Computed values

DFT-LDA gives cubic MnAgCuAl (F4̄3m) (-1% (001) biaxial strain) a net spin moment of 0.88 μB per atom.
DFT-LDA gives monoclinic SnReS₄ (C2/m) a net spin moment of 0.09 μB per atom.
optB86b-vdW gives Cu5Co7 (P3m1) a net spin moment of 0.90 μB per atom.
r2SCAN meta-GGA gives tetragonal MnPt₃Ni₄ (P4/mmm) (+1% (001) biaxial strain) (remark: not the ground state) a net spin moment of 1.05 μB per atom.
OFR2 gives tetragonal BaVNiP₂ (I4̄m2) (+1% (001) biaxial strain) a net spin moment of 0.20 μB per atom.
r2SCAN meta-GGA gives tetragonal Sr₃Ru₂O₇ (SRO327) (I4/mmm) (-2.4% biaxial (001) strain at constant perpendicular cell length) a net spin moment of 0.33 μB per atom.
TM gives wurtz-stannite Cu₂FeSiS₄ (collinear uudd ordering) a net spin moment of 0.00 μB per atom.
r2SCAN meta-GGA predicts that trigonal CoAu₂CuIn₂ (P3m1) has a net spin moment of 0.28 μB per atom.
rev-vdW-DF2 predicts that orthorhombic MoSnTe₄ (Cmc2₁) has a net spin moment of 0.10 μB per atom.
revTPSS predicts that FePd2Ni (P2/m) (at 4 GPa) has a net spin moment of 1.10 μB per atom.
DFT (PBEsol) predicts that rhombohedral BaMoCl₆ (R3̄) has a net spin moment of 0.25 μB per atom.
r2SCAN meta-GGA gives orthorhombic Co₃Fe (Pmmn) a net spin moment of 1.97 μB per atom.
HSE06 hybrid DFT predicts that wolframite nickel tungsten oxide (pressurized to 2 GPa) has a net spin moment of 0.33 μB per atom.
DFT (PBEsol) predicts that monoclinic RhCo₂Ni₈ (C2/m) (-0.8% (010) biaxial strain) has a net spin moment of 0.84 μB per atom.
r²SCAN+rVV10 predicts that RhMn3Ag2 (Amm2) (remark: not the ground state) has a net spin moment of 2.17 μB per atom.
DFT (PBEsol) gives Rh3NiGa2 (P-3m1) a net spin moment of 0.14 μB per atom.